Calculated properties

the aqueous cleavage of the Ge-Ge bond of Ge(OH)2-Ge on an edge of a ten-atom cage cut from germanium and capped with H, as on a (100) face (a cluster model of germanium) by F⁻, 3 further explicit waters, etchant at 1 mol/L, associative path by r2SCAN-D4/SMD//B3LYP-D4 (remark: this method missed its lab check) → free energy of the pre-reaction complex with respect to the isolated reactants at 25 °C 15.3 kJ/mol, ΔG_TS1 relative to the sum of the isolated reactants (Ge–F bond making, T = 25 °C) 61.9 kJ/mol, Gibbs free energy of the first intermediate (adduct) relative to the separated reactants at 25 °C 36.5 kJ/mol, Gibbs free energy of TS2 (Ge–Ge bond cleavage) relative to the separated reactants at 25 °C 91.7 kJ/mol, second-intermediate free energy referenced to the free reactants (bond broken, entering group bonded to the centre, 25 °C) 83.1 kJ/mol, TS3 free energy referenced to the free reactants (H transfer, 25 °C) 99.2 kJ/mol
aqueous scission of the silicon–oxygen bond in Si(OSiH3)F2-OSiH3 (a molecular model for SiO2) by H3PO4 in the presence of H3O⁺, microsolvated by 3 additional H2O, c(preassociated etchant) = 1 mol/L, associative path by ωB97M-V/C-PCM//B3LYP-D4 (remark: this method missed its lab check) → free energy of the pre-reaction complex with respect to the isolated reactants at 25 °C 46.4 kJ/mol, ΔG_TS1 relative to the sum of the isolated reactants (Si–O bond making, T = 25 °C) 93.0 kJ/mol, ΔG(separated reactants → adduct Int2) at 25 °C 63.5 kJ/mol, Gibbs energy of the third reaction intermediate (adduct) minus the summed Gibbs energies of the individual reactants at 25 °C 82.0 kJ/mol, ΔG‡ for Si-O bond cleavage via TS3 measured from the separated reactants at 25 °C 82.4 kJ/mol
HF/H3PO4-driven aqueous cleavage of the Si-O bond in the SiO_xN_y model cluster Si(NH2)3-OSiH3, microsolvated by 3 additional H2O, c(preassociated etchant) = 1 mol/L, associative path by ωB97M-V/C-PCM//B3LYP-D4 (remark: this method missed its lab check) → free energy of the pre-reaction complex with respect to the isolated reactants at 25 °C 7.3 kJ/mol, free energy of TS1 (Si–F formation with H transfer) relative to the isolated reactants at 25 °C 18.1 kJ/mol, Gibbs free energy of the first intermediate (adduct) relative to the separated reactants at 25 °C -43.9 kJ/mol, Gibbs free energy of the second transition state (H transfer) relative to the separated reactants at 25 °C -42.7 kJ/mol, ΔG(separated reactants → adduct Int2) at 25 °C -66.7 kJ/mol, Gibbs energy of the third reaction intermediate (adduct) minus the summed Gibbs energies of the individual reactants at 25 °C -30.0 kJ/mol
the aqueous cleavage of the Si-C bond of Si(OH)2-CH2 in the ring Si(OH)2CH2(SiH2CH2) (a cluster model of SiC or SiCO) by acid hydrolysis with H3O⁺, 3 further explicit waters, etchant at 1 mol/L, direct path with no adduct by PBE0-D3(BJ)/SMD//B3LYP-D4 (remark: this method missed its lab check; probably too high, as the hydronium must stay beside the bond) → free energy of the pre-reaction complex with respect to the isolated reactants at 25 °C 28.2 kJ/mol, Gibbs free energy of the TS relative to separated reactants, Si-O formation with Si-C cleavage and H transfer, at 25 °C 107.2 kJ/mol, ΔG(separated reactants → product complex) at 25 °C -124.4 kJ/mol
HF2⁻-mediated Si–Si scission of SiH3-SiH3 (a cluster representing silicon) in aqueous medium, extra explicit waters: 2, etchant: 1 M, mechanism: associative by ωB97M-V/C-PCM//B3LYP-D4 (remark: this method missed its lab check) → free energy of the pre-reaction complex with respect to the isolated reactants at 25 °C 32.4 kJ/mol, ΔG_TS1 relative to the sum of the isolated reactants (Si–F bond making, T = 25 °C) 65.5 kJ/mol, Gibbs free energy of the first intermediate (adduct) relative to the separated reactants at 25 °C 60.0 kJ/mol, second-intermediate free energy referenced to the free reactants (bond broken, entering group bonded to the centre, 25 °C) 88.3 kJ/mol, TS3 free energy relative to infinitely separated reactants (Si–F bond-forming step with 3 H transfers, T = 25 °C) 94.3 kJ/mol, ΔG(separated reactants → product complex) at 25 °C -78.3 kJ/mol
aqueous-phase hydrolysis of the Ta-O linkage by water in the TaO(OH)2-OTaO(OH)2 cluster representing Ta2O5, hydrolysis in pure water, 2 additional explicit water molecules by r2SCAN-D4/SMD//B3LYP-D4 (remark: this method missed its lab check; includes the metal's uptake of water; the metal may hold too few waters; forms with a further bridge, which can be much lower, were left out) → free energy of the pre-reaction complex with respect to the isolated reactants at 25 °C -71.1 kJ/mol, ΔG(separated reactants → product complex) at 25 °C -20.4 kJ/mol
aqueous oxidation of the Si-Sb bond of Si(OH)3-SbH2 (a cluster model of antimony-doped silicon) by peracetic acid, extra explicit H2O: 3, etchant: 1 mol/L, mechanism: one-step oxidation by LC-ωPBE-D3(BJ)/SMD//B3LYP-D4 (remark: this method missed its lab check) → free energy of the pre-reaction complex with respect to the isolated reactants at 25 °C 21.8 kJ/mol, free-energy barrier relative to infinitely separated reactants, Si-O forms, Sb-O forms, Si-Sb breaks, O-O breaks, H transfer, 25 °C 77.7 kJ/mol, ΔG(separated reactants → product complex) at 25 °C -421.1 kJ/mol
the aqueous cleavage of the Si-H bond of SiH(GeH3)(OH)-H (a cluster model of SiGe) by water, 3 further explicit waters, in pure water, associative path by ωB97M-V/C-PCM//B3LYP-D4 (remark: this method missed its lab check) → free energy of the pre-reaction complex with respect to the isolated reactants at 25 °C 18.8 kJ/mol, ΔG(separated reactants → TS1) for Si-O formation with 2 H transfers at 25 °C 92.8 kJ/mol, Gibbs free energy of the intermediate (adduct) relative to the separated reactants at 25 °C 88.3 kJ/mol, ΔG(TS2, Si–H cleavage + H transfer) vs. separated reactants at 25 °C 108.2 kJ/mol, ΔG(separated reactants → product complex) at 25 °C -68.5 kJ/mol
the aqueous cleavage of the Ge-H bond of GeH2(GeH3)-H (a cluster model of germanium) by water (helped by H3PO4), 3 further explicit waters, etchant at 1 mol/L, direct path with no adduct by LC-ωPBE-D3(BJ)/SMD//B3LYP-D4 (remark: this method missed its lab check) → free energy of the pre-reaction complex with respect to the isolated reactants at 25 °C 29.1 kJ/mol, free energy barrier measured from the isolated reactants at 25 °C for forming Ge–O and breaking Ge–H with 2 H transfers 155.0 kJ/mol, ΔG(separated reactants → product complex) at 25 °C 32.7 kJ/mol
HO2⁻-mediated Ge–Ge bond oxidation of the Ge model cluster Ge(GeH3)(OH)F–GeH3 in water, microsolvated by 3 additional H2O, c(etchant) = 1 mol/L, oxidation in multiple steps by r2SCAN-D4/SMD//B3LYP-D4 (remark: this method missed its lab check) → free energy of the pre-reaction complex with respect to the isolated reactants at 25 °C -7.4 kJ/mol, ΔG_TS1 relative to the sum of the isolated reactants (Ge–O bond making, T = 25 °C) 15.4 kJ/mol, Gibbs free energy of the intermediate (adduct) relative to the separated reactants at 25 °C -18.5 kJ/mol, G_rel of TS2 (Ge–O formation, Ge–Ge and O–O scission, 25 °C, zero at isolated reactants) 9.2 kJ/mol, ΔG(separated reactants → product complex) at 25 °C -386.6 kJ/mol
Al(OH)2(H2O)-OAl(OH)2(H2O) + H2C2O4 Al-O bond-cleavage step in water, on a cluster model of Al2O3, 3 added explicit waters, c(etchant) = 1 mol/L, via initial addition of the new group to the metal by ωB97M-V/C-PCM//B3LYP-D4 (remark: this method missed its lab check; includes the metal's uptake of water; the metal may hold too few waters; forms with a further bridge, which can be much lower, were left out) → free energy of the pre-reaction complex with respect to the isolated reactants at 25 °C -58.9 kJ/mol, ΔG_TS1 relative to the sum of the isolated reactants (Al–O bond making, T = 25 °C) -9.9 kJ/mol, Gibbs free energy of the first intermediate (bond intact, new non-water ligand on the metal) relative to the separated reactants at 25 °C -79.6 kJ/mol, Gibbs energy at 25 °C of the second transition state, where the aluminum–oxygen bond forms, referenced to infinitely separated reactants -43.8 kJ/mol
OH⁻ attack on the Si-O bond of Si(OH)3-OH in water, no further explicit waters, etchant at 1 mol/L, associative path by r2SCAN-D4/SMD//B3LYP-D4 (remark: this method missed its lab check; with so few waters the separated reactants lie too high, so the etchant seems too reactive) → free energy of the pre-reaction complex with respect to the isolated reactants at 25 °C -58.3 kJ/mol, ΔG_TS1 relative to the sum of the isolated reactants (Si–O bond making, T = 25 °C) -0.6 kJ/mol, Gibbs free energy of the intermediate (adduct) relative to the separated reactants at 25 °C -38.9 kJ/mol, G(TS2) − G(separated reactants) for the Si–O bond-breaking step at 25 °C -1.5 kJ/mol, ΔG(separated reactants → product complex) at 25 °C -59.2 kJ/mol